First-principles data

Ta3NbS8 (C2/m), neutral Ta vacancy (site 2 of 2), 24-atom cell, from the pure elements | optB88-vdW (remark: doubtful: it includes the strain energy of another functional's geometry) | formation enthalpy 4.63 eV
LuScTa2O8 (P2), neutral Lu antisite on the Ta site (site 1 of 2), 24-atom supercell | DFT (PBEsol) | mean outward NN displacement Δr around the defect 0.154 Å | maximum displacement of a host atom from its unrelaxed position 0.233 Å
Ti2Ag (I4/mmm), neutral Ti antisite on the Ag site, biaxially strained by +2% in the (001) plane, cell of 27 atoms | DFT (r2SCAN) | near-Fermi-level density of states (DOS, window half-width ≈ 0.4 eV) 0.767 states/eV per atom
Ti4SSe7 (Pm) | GFN1-xTB (tight binding) | near-Fermi-level density of states (DOS, window half-width ≈ 0.4 eV) 0.841 states/eV per atom
TlSe-type TlInS2 (I4/mcm), (100) surface, 11.6 Å film | r²SCAN+rVV10 | surface energy γ 0.35 J m⁻²
Si2CGe (P3m1) | DFT (LDA) | near-Fermi-level density of states (DOS, window half-width ≈ 0.2 eV) 0.262 states/eV per atom
TaNbN2 (P-6m2), (11-20) surface, 7.4 Å film | PET-OMAD-S (machine-learned potential) | surface energy γ 2.57 J m⁻²
K2Hg2BiSb (P-6m2), substitutional In on the Hg site (next to 3 Sb), 1 of 8 replaced | DFT (PBEsol) | lattice parameter along the a axis 4.915 Å | average of the 3 shortest interatomic distances from the doping site 2.839 Å | volume change per atom 0.433 %
RbK3Se2Br6Cl6 (R3m) | r²SCAN+D3(BJ) (remark: doubtful: the cell and its end members may not have kept one structure) | mixing energy relative to K2SeBr3Cl3 and Rb2SeBr3Cl3 in the R-3m structure 0.336 meV/atom
Ge3N4 (I-43d) | HSE06@PBE | calculated largest energy gap near the Fermi level 3.363 eV | calculated energy gap between occupied and unoccupied states 3.363 eV
SnSi4C2Ge3 (Cm), neutral C vacancy (next to 2 Si), 30-atom supercell | DFT (r2SCAN) | maximum displacement of a host atom from its unrelaxed position 0.742 Å
CuAl3 (P-3m1), (10-10) face, 4.8 Å thick layer | DFT (PBE) (remark: doubtful: the k-mesh, or the interpolation on it, may be too coarse) | near-Fermi-level density of states (DOS, window half-width ≈ 0.2 eV) 0.209 states/eV per atom